PBEsol ΔSCF on r2SCAN+rVV10 geometries run on hydroxylated α-Al2O3 (0001) facet with bridge-bonded OH at a surface concentration of 15.3/nm², surface O atom (bonded to 2 Al, and to Si of the adsorbate; 0.1 Å above the adsorbate-free surface's top heavy atom; one of 2 alike) beside the adsorbed product of the step O-H* + O-Si(SiCl3)Cl2* → (O)2Si(SiCl3)Cl* + HCl (earlier: Si2Cl6 binds at O-H and loses Cl as HCl; SiCl3 = trichlorosilyl), surface concentration Γ = 0.73 nm⁻² (remark: its lab check passed, but had no case like this; the product may have lower forms) finished: O 1s binding energy (referenced to the vacuum level of the adsorbate-free surface, calibrated to one measured line) = 535.12 eV, O 1s chemical shift referenced to the substrate's own O 1s line = 0.78 eV
HSE06 on r2SCAN geometries run on non-crystalline In–Ga–Zn oxide with [In]:[Ga]:[Zn] = 1:4:1, In atom (neighbours O at 2.05, 2.06, 2.06, 2.27 and 2.57 Å; H at 2.20 Å; nearest metal Ga at 3.18 Å; 2.2 Å from the defect) at an O vacancy holding one H (charge 0; as H on metal; the missing O was bonded to 1 In and 2 Ga; nearest metals Ga at 1.7 Å, Ga at 1.9 Å, In at 2.4 Å, Ga at 3.4 Å and Zn at 3.5 Å) (remark: not checked against measurements; a learned potential made the glass; it may ionize in a larger cell; this method's Ga and In couplings were 30 to 70% too small in two measured radicals; the isotropic part lacks core polarization; this form is never the stable one in HSE06) finished: ¹¹⁵In Fermi contact hyperfine coupling = 267 MHz, principal ¹¹⁵In hyperfine coupling constant of least magnitude = 255 MHz, ¹¹⁵In A-tensor principal value (middle by absolute value) = 255 MHz, principal hyperfine parameter A_ii of ¹¹⁵In (largest in magnitude) = 291 MHz
r2SCAN+rVV10 run on polar orthorhombic (Pca21) Hf0.5Zr0.5O2, clamped to the polar phase's (011) plane at 0% biaxial strain, in its own lowest orientation, one quasi-random Hf16Zr16O64 cell finished: cell volume normalised by the number of cation sites = 33.51 Å^3, mean of the two in-plane normal stresses (positive in tension) = 0.1 GPa
HSE06 + one-dimensional multiphonon theory run on wurtzite AlN (space group P63mc), As on N's site, net spin 2 μB at charge +2 and 1 μB at charge +1 (remark: the spin is unsure; other routes probably dominate; such values missed their lab check badly, and real capture can be far faster) finished: direct multiphonon hole capture cross-section at 300 K, charge state +1 = 6.5e-21 cm², direct multiphonon hole capture cross-section at 150 K, charge state +1 = 8.9e-22 cm², direct multiphonon hole capture cross-section at 450 K, charge state +1 = 1.5e-20 cm², hole trapping coefficient at 300 K via direct multiphonon emission, trap charge state +1 prior to capture = 6e-14 cm³/s, thermal activation energy of σ_p near 300 K, hole capture by the defect in charge state +1 = 0.06 eV
r²SCAN run on non-crystalline In-Ga oxide of metal composition In:Ga = 1:1, O atom (bonded to 1 In and 2 Ga; 3.30 Å from the defect) at an O vacancy with one H 2.5 Å away (charge -1; as H on metal; the missing O was bonded to 3 In; the metals nearest to the vacant site are In at 1.6 Å, In at 1.9 Å, In at 2.2 Å, Ga at 3.2 Å and In at 3.5 Å) (remark: not checked against measurements; a learned potential made the glass; metals trap two of the electrons, and in HSE06 such forms are almost never as stable as charge +1; without the cell's charged background, about 0.2 eV higher per unit of positive charge; with the core hole its sign may differ) finished: initial-state contribution to the O 1s binding energy shift from the average over O atoms in the defect-free film = 0.20 eV, defect-induced initial-state shift in the O 1s binding energy of the same atom = -0.34 eV
PBEsol on HSE06 geometries run on C (space group Fd-3m), Os on C's site, charge -1, spin 1/2, about C3v symmetry, nucleus: C with 4 C at 1.51 to 1.55 Å, 3.82 Å from the atom with the most spin, mean of 3 alike finished: isotropic ¹³C hyperfine coupling constant = 46.3 MHz, dipolar part of the ¹³C hyperfine interaction, (A∥ − A_iso)/2 = 1.94 MHz, Voronoi spin population of the atom = 0.023 electrons
r2SCAN+rVV10 on rescaled rev-vdW-DF2 geometries run on substitutional Mo at the Ni site 1.4 Å below the Al-terminated NiAl(100) surface (remark: the same calculation in rev-vdW-DF2 missed its lab check on pure metals) finished: seg. energy (ref. like site at depth 4.3 Å, negative favors this site) = -0.84 eV
LAK on r2SCAN geometries run on W-doped MgZnO2 (Pmc2₁), 6.25% W_Zn, 1.3×10²¹ cm⁻³, ordered alloy, periodic array of neutral dopants, at the undoped r2SCAN lattice, site symmetry 1, no spin-orbit coupling (remark: not checked against measurements; another form is close in energy, and other methods may prefer it) finished: calculated HOMO–LUMO gap of the doped supercell over the sampled k-points = 1.017 eV